DFT results

## GaZn2PN4 (I-4), vacant Zn site, 2c site (0, 0.5, 0.25)
HSE06 results
ε(−/2−) − E_v: 1.27 eV
E_c − ε(−/2−): 2.61 eV

## CeRu2P2 (I4/mmm), (103) surface, ending in Ru over P
r2SCAN results
surface energy: 1.29 J/m2

## Ca2SiO5H2 (Pbca), (001) surface plane, outermost layer Ca, subsurface O
r2SCAN results
calculated surface electronic gap: 4.29 eV

## Ge7Si9 (Pm), (210) surface plane, outermost layer Ge7Si9, subsurface Ge7Si9, from the bulk band edges
r2SCAN results
E_vac − E_CBM: 4.22 eV

## Co2GeO4 (R-3m), (01-12) surface, ending in Ge over Co2O4 and, on the other side, ending in Co2O4 over Ge
r²SCAN+U results
surface energy γ̄ (mean of top and bottom surfaces): 1.48 J/m2
empty surface state depth below E_C: 1.73 eV
average of the principal surface stresses (mean of both faces, tension positive): 2.3 N/m

## RuSeS (P213), (111) surface plane, outermost layer 3 Se, subsurface S, from the bulk band edges
HSE06 results
E_vac − E_CBM: 5.46 eV

## CaGe (Cmcm), (001) surface, ending in CaGe over CaGe
r2SCAN results
scalar surface stress ½ Tr f (positive if tensile): 1.9 N/m

## monoclinic ZrO2 (P21/c), P on Zr's site, in the growth that favours it most
r²SCAN with HSE06 band edges results
E_form at the VBM (q = +1): -0.44 eV
E_form at the VBM (q = 0): 3.19 eV
E_form at the VBM (q = -1): 5.99 eV